Computed values

Formula & Case & Method & Remark & Result \\
\hline
InGaZnO₄ (amorphous, quench rate = 270 K/ps) & O atom (bonded to 2 In, 1 Ga and 1 Zn; 3.25 Å from the defect) at an O vacancy (charge 0; the missing O was bonded to 1 In, 2 Ga and 1 Zn; nearest metals In at 1.2 Å, Ga at 1.7 Å, Ga at 2.3 Å, Zn at 2.6 Å and In at 3.6 Å) & r²SCAN & such values missed their lab check; a learned potential made the glass & ¹⁷O quadrupole coupling C_Q (eQV_zz/h) 2.15 MHz; asymmetry parameter η of the electric field gradient tensor 0.70 \\
amorphous Ga2O3 & O atom (bonded to 4 Ga; to 3 Ga without the defect; 2.28 Å from the defect) at an O vacancy holding two H (charge +2; as one H on metal and a hydroxyl; the missing O was bonded to 3 Ga; nearest metals Ga at 1.8 Å, Ga at 1.9 Å, Ga at 2.2 Å, Ga at 2.8 Å and Ga at 2.9 Å) & HSE06 on r²SCAN geometries & such values missed their lab check; a learned potential made the glass & ¹⁷O quadrupole coupling C_Q (eQV_zz/h) -3.95 MHz \\